First-principles data

| compound | symmetry | case | functional | result |
|---|---|---|---|---|
| Nb | Im-3m, #229 | C interstitial at the 1/2⟨111⟩ edge dislocation, Burgers vector 1/2⟨111⟩, line along ⟨112⟩, glide plane (110), one defect per 8.0 Å of line | DFT (PBEsol) | dNN(C) at the dislocation core 2.12 Å; net charge of C at the dislocation core from Löwdin population analysis -0.66 e; separation between the most favourable binding site and the centre of the dislocation core 2.3 Å; excess Voronoi volume of the lowest-energy site, evaluated in the undecorated dislocation core 3.2 % |
| InP | F-43m, #216 | substitutional C on the P site at the P-core 30° Shockley partial, Burgers vector 1/6⟨112⟩, line along ⟨110⟩, glide plane (111), core structure: glide set, with its core atoms paired along the line, one defect per 16.7 Å of line | r2SCAN meta-GGA | nearest-neighbor distance of C in bulk, q = -1 2.22 Å; Löwdin charge of C in the bulk, charge state -1 -0.84 e |